DFT results

formula & symmetry & case & theory & remark & result \\
\hline
face-centered cubic Pd & - & - & vdW-DF-cx & - & mean density of states in a window of roughly ±0.4 eV centred on E$_{F}$ 1.812 states/eV per atom \\
1T-CrTe$_{2}$ & - & - & DFT-LDA & - & mean density of states in a window of roughly ±0.4 eV centred on E$_{F}$ 0.525 states/eV per atom; spin polarisation of the electronic states near the Fermi level 47.80 %; largest on-site spin moment 3.063 μB \\
Zr3Nb2Ga3 & P63/mcm & - & GGA-PBEsol & - & mean density of states in a window of roughly ±0.4 eV centred on E$_{F}$ 0.652 states/eV per atom \\
Ti5Si3 & P63/mcm & Ge substituting for Si, 16.7% Ge & GGA-PBEsol & - & mean density of states in a window of roughly ±0.4 eV centred on E$_{F}$ 0.693 states/eV per atom \\
ZnGePAs & R3m, No. 160 & Ga dopant on a Zn site (Ga$_{Zn}$), 1 in 7 & GGA-PBE & - & mean density of states in a window of roughly ±0.4 eV centred on E$_{F}$ 0.237 states/eV per atom \\
NbMo$_{2}$S$_{3}$Se$_{3}$ & P3m1, No. 156 & - & SCAN & - & mean density of states in a window of roughly ±0.4 eV centred on E$_{F}$ 0.246 states/eV per atom \\
Ge$_{5}$C & P3m1, No. 156 & - & DFT-LDA & - & mean density of states in a window of roughly ±0.4 eV centred on E$_{F}$ 0.120 states/eV per atom \\
Ni4As3Se5 & R3 & Mg substituting for Ni (next to 3 As and 3 Se), 1 in 8 & GGA-PBE & - & mean density of states in a window of roughly ±0.4 eV centred on E$_{F}$ 0.469 states/eV per atom \\
Ag2As2S3Te3 & Cm & - & r²SCAN & - & mean density of states in a window of roughly ±0.4 eV centred on E$_{F}$ 0.313 states/eV per atom \\
NbW$_{3}$Se$_{2}$S$_{2}$Te$_{4}$ & Pm, No. 6 & I dopant on a Te site (I$_{Te}$) (site 2 of 4), 25% I & PBE+D3(BJ) & doubtful: the average over energy may be far from the value at the Fermi level itself, and can even change the other way & mean density of states in a window of roughly ±0.4 eV centred on E$_{F}$ 0.419 states/eV per atom \\
(100) TiGeSi surface & Fdd2, No. 43 & 3.7 Å film & GGA-PBEsol & - & mean density of states in a window of roughly ±0.4 eV centred on E$_{F}$ 0.750 states/eV per atom \\
Hf$_{4}$CN$_{3}$ & I4/mmm, No. 139 & B dopant on a N site (B$_{N}$) (site 2 of 2), 16.7% B & PBEsol+SOC & - & mean density of states in a window of roughly ±0.4 eV centred on E$_{F}$ 0.235 states/eV per atom \\
LiCu$_{3}$ & Fmmm, No. 69 & neutral Cu vacancy defect (Vac$_{Cu}$) (site 1 of 2), under -0.5% of biaxial strain in the (110) plane, 32-atom cell & GGA-PBE & - & mean density of states in a window of roughly ±0.4 eV centred on E$_{F}$ 0.323 states/eV per atom \\
PbGe & F-43m & - & MS2 & - & mean density of states in a window of roughly ±0.4 eV centred on E$_{F}$ 0.168 states/eV per atom \\
Au & Fm-3m & - & r²SCAN & doubtful: the k-mesh, or the interpolation on it, may be too coarse & mean density of states in a window of roughly ±0.4 eV centred on E$_{F}$ 0.248 states/eV per atom \\
Zr2Al & I4/mcm & neutral Al vacancy, under -0.8% of biaxial strain in the (001) plane, 24-atom cell & GGA-PBE & - & mean density of states in a window of roughly ±0.4 eV centred on E$_{F}$ 1.045 states/eV per atom \\
Li3Ag & Fm-3m & - & GGA-PBEsol & - & mean density of states in a window of roughly ±0.4 eV centred on E$_{F}$ 0.374 states/eV per atom; arithmetic mean of the Voigt and Reuss shear moduli 8.23 GPa; Hill Young's modulus E$_{H}$ 22.52 GPa; maximum phonon frequency at Γ (simulation cell) 362.7 cm⁻¹; Hill-averaged Poisson ratio 0.368 \\
InGaPSb & R3m, No. 160 & - & r²SCAN+SOC & - & mean density of states in a window of roughly ±0.4 eV centred on E$_{F}$ 0.119 states/eV per atom \\
K3NaIn2Al2 & P-4m2 & - & GGA-PBEsol & - & mean density of states in a window of roughly ±0.4 eV centred on E$_{F}$ 0.202 states/eV per atom; mixing enthalpy with respect to F-43m Na$_{2}$InAl and F-43m K$_{2}$InAl 14.30 meV atom⁻¹ \\
Ag5CdSn2 & Pmm2 & Zn substituting for Cd, 1 in 4 & GGA-PBEsol & - & mean density of states in a window of roughly ±0.4 eV centred on E$_{F}$ 0.273 states/eV per atom \\
WN & P63mc & (10-10) surface, 5.0 Å film & DFT-LDA & doubtful & mean density of states in a window of roughly ±0.4 eV centred on E$_{F}$ 0.788 states/eV per atom \\
Ru2PSb & Pmn21 & neutral P vacancy, 32-atom cell & GGA-PBE & - & mean density of states in a window of roughly ±0.4 eV centred on E$_{F}$ 0.707 states/eV per atom \\
9R Li & R-3m & - & vdW-DF-cx & - & mean density of states in a window of roughly ±0.4 eV centred on E$_{F}$ 0.444 states/eV per atom \\
C49 TiSi2 & Cmcm & neutral B interstitial, 30-atom cell & GGA-PBEsol & - & mean density of states in a window of roughly ±0.4 eV centred on E$_{F}$ 0.320 states/eV per atom \\
Na$_{2}$HgSn & F-43m, No. 216 & Ag dopant on a Hg site (Ag$_{Hg}$), 1 in 8 & PBE+D3(BJ) & - & mean density of states in a window of roughly ±0.4 eV centred on E$_{F}$ 0.169 states/eV per atom \\
AuIn$_{4}$ & I4/mmm, No. 139 & - & r²SCAN+SOC & - & mean density of states in a window of roughly ±0.4 eV centred on E$_{F}$ 0.397 states/eV per atom \\
TiAl & P-3m1 & V substituting for Ti, 1 in 18 & GGA-PBE & - & mean density of states in a window of roughly ±0.4 eV centred on E$_{F}$ 0.835 states/eV per atom \\
RuPt & P4/mmm & under -1.6% of biaxial strain in the (001) plane & r²SCAN & - & mean density of states in a window of roughly ±0.4 eV centred on E$_{F}$ 1.243 states/eV per atom \\
Fe$_{2}$PdCo$_{3}$Ni$_{3}$ & P31m, No. 157 & - & LAK & - & mean density of states in a window of roughly ±0.4 eV centred on E$_{F}$ 0.830 states/eV per atom; spin polarisation of the electronic states near the Fermi level -71.78 %; largest on-site spin moment 3.011 μB \\
RuNi$_{2}$Si$_{6}$ & P-3m1, No. 164 & Fe dopant on a Ni site (Fe$_{Ni}$), 25% Fe & r²SCAN & - & mean density of states in a window of roughly ±0.4 eV centred on E$_{F}$ 0.353 states/eV per atom \\
Sr$_{2}$TiTaO$_{6}$ & P4/mmm, No. 123 & neutral O vacancy defect (Vac$_{O}$) (next to 2 Ti), 30-atom cell & vdW-DF-C09 & - & mean density of states in a window of roughly ±0.4 eV centred on E$_{F}$ 0.280 states/eV per atom \\
Nb3SnSe5S3 & - & sheet & GGA-PBE & - & mean density of states in a window of roughly ±0.4 eV centred on E$_{F}$ 0.493 states/eV per atom \\